## monoclinic LaBa2AsO6 (space group C2/m, no. 12)
DFT-r2SCAN results
⟨d⟩ from the As site to its 6 NNs: 1.856 Å